At the harmonic transition-state theory on RPBE//rev-vdW-DF2 level, the reaction Mo(HN(CH3)2)N* → MoN* + HN(CH3)2* on Mo/N-terminated β-Mo2N(001) shows a log10 of the backward rate constant in s⁻¹ (300 °C, per site at unit coverages) of 9.4.
At the r2SCAN-D4//ωB97X-D3(BJ) level, the gas-phase dissociative ionization e⁻ + TeO2Cl2 → TeOCl2⁺ + O + 2 e⁻ (remark: not checked against measurements) shows a thermochemical threshold energy at 0 K of 12.33 eV.
According to PBE0-D3(BJ), gaseous HfCl3(OSiMe3) has a Hf-Cl distance (centre to ligand) of 2.325 Å, a Hf-O distance (centre to ligand) of 1.871 Å, an intrinsic atomic orbital charge on the central Hf of 1.34 e and a Bader charge on the central Hf of 2.50 e.
According to transition-state theory on r2SCAN+rVV10, the reaction SiH4(g) → SiH3* + H* (dissociative adsorption) at the two atoms of one dimer (bare Si and bare Si) on clean Si(001)-(2×1) surface with one Sb substituted just below the reaction site (lateral cell area of 2.36 nm²) (remark: this method missed its lab check on barriers; a barrierless path may exist; its electronic state is in doubt) has a log10 of the rate of crossing the barrier in s⁻¹ (from the gas at 1 Torr, per free site, 400 °C) of 2.6, a log10 of the rate of crossing the barrier in s⁻¹ (from the gas at 1 Torr, per free site, 600 °C) of 2.7, a log10 of the rate of crossing the barrier in s⁻¹ (from the gas at 1 Torr, per free site, 800 °C) of 2.8, a log10 of the rate of crossing the barrier in s⁻¹ (from the gas at 1 Torr, per free site, 1000 °C) of 2.9, a log10 of the rate constant of crossing the barrier in s⁻¹ (from the adsorbed state, 400 °C) of 9.7 and a log10 of the rate constant of crossing the barrier in s⁻¹ (from the adsorbed state, 600 °C) of 10.2.
At the r2SCAN + T-matrix and Boltzmann transport level, a F interstitial defect in 4H-SiC (space group P6_3mc, #186) (4H polytype, -1 charge state, defect concentration 1×10²⁰ cm⁻³, free-carrier scattering neglected, directionally averaged) (remark: this method missed its lab check on dopants that give free carriers; the defect's scattering is probably a little low) shows a lattice thermal conductivity at 300 K (with only the defect's force-constant change, as if it had no mass) of 335 W/(m K).
At the GGA-PBEsol level, a Co substitutional on Ru in RuAl (space group Pm-3m, #221) (remark: it's magnetic in only some functionals) shows a local magnetic moment of the Co defect atom along the cell's of 0.00 μB.
At the harmonic transition-state theory on optB88-vdW//rev-vdW-DF2 level, the reaction H2* + F* → HF* + H* on Mo(111) (remark: the same calculation in rev-vdW-DF2 missed its lab check on barriers; only an estimate, as no saddle converged) shows a log10 of the forward rate constant in s⁻¹ (200 °C, per site at unit coverages) of 5.2, a log10 of the forward rate constant in s⁻¹ (300 °C, per site at unit coverages) of 6.6, a log10 of the forward rate constant in s⁻¹ (400 °C, per site at unit coverages) of 7.6 and a log10 of the backward rate constant in s⁻¹ (300 °C, per site at unit coverages) of 12.8.
At the PBEsol on rescaled r2SCAN geometries (VASP) level, selenium replacing aluminum at the intrinsic stacking fault on the (111) plane in Al (space group Fm-3m, #225) (referenced to the corresponding site in the bulk crystal) (remark: not checked against measurements; a lower structure may be missing) shows a site energy (1.2 Å from the fault's middle, in hexagonal stacking) of -0.130 eV and a site energy (3.5 Å from the fault's middle, in cubic stacking) of -0.026 eV.